Calculated properties

crystal  space group  theory  result
tetragonal BaAl$_2$SnO$_6$  P4/mmm  AM05  atomic volume 10.8 A^3/atom
monoclinic CuSnZn$_2$O$_4$  P2/m  MACE-MPA-0 (machine-learned potential)  formation energy per atom -1.28 eV/atom